A vanadium-on-Si substitution in wurtz-stannite Cu₂CdSiS₄ (1 in 4) was studied in revPBE0, where its calculated electronic gap between occupied and empty levels equals 1.971 eV, its total magnetization of the cell equals 1 Bohr magnetons and its largest atomic spin magnetic moment equals 1.116 Bohr magnetons.
The (110) surface of CoPt2 (space group I41/amd) (6.7 Å film) was studied in r²SCAN, where its DOS near EF (about ±0.2 eV) equals 0.946 states/eV per atom, its spin polarization near EF equals -29.52 % and its largest atomic spin magnetic moment equals 2.301 Bohr magnetons.
Within r²SCAN, the Mg₂NiGa₃(010) surface (space group Cmcm, no. 63) (4.2 Å film) (remark: doubtful) is found to have a DOS near EF (about ±0.2 eV) of 0.519 states/eV per atom.
Se_Sb (site 2 of 3) in In₅As₂Sb₃ (space group Cm, no. 8) (1 in 9) was studied in PBEsol+D3(BJ) (remark: doubtful: it includes the strain energy of another functional's geometry), where its substitution energy E_sub equals -0.58 eV.
Within HSE, CaMg₅Ga₂ (space group Immm, no. 71) (remark: doubtful: it includes the strain energy of another functional's geometry) is found to have an E_form of -0.19 eV atom⁻¹.
HfScMn₄Al₈ (space group P4/mmm, no. 123) was studied in GGA-PBEsol, where its ΔE_mix vs. I4/mmm ScMn₂Al₄ and I4/mmm HfMn₂Al₄ equals 2.884 meV per atom, its modulus of rigidity (Hill average) equals 79.62 GPa, its Hill Young's modulus EH equals 196.0 GPa, its maximum phonon frequency at Γ (simulation cell) equals 406.5 cm^-1, its Poisson's ratio (Hill) equals 0.231 and its polycrystalline longitudinal elastic wave velocity vl equals 6.539 km s⁻¹.
Br substituting for O (site 1 of 4) in Ba2TiO4 (space group P21/c) (1 in 16) was studied in HSE, where its cell parameter a equals 6.300 Å, its unit cell dimension b equals 7.727 Å, its c-axis lattice parameter equals 12.48 Å, its mean nearest-neighbor distance dNN of the dopant site equals 2.663 Å and its atomic volume change ΔΩ/Ω0 equals 6.192 %.
Within r²SCAN, the (100) surface of Nb3Al2 (space group P4/mbm) (17.4 Å film) is found to have a DOS near EF (about ±0.2 eV) of 0.579 states/eV per atom.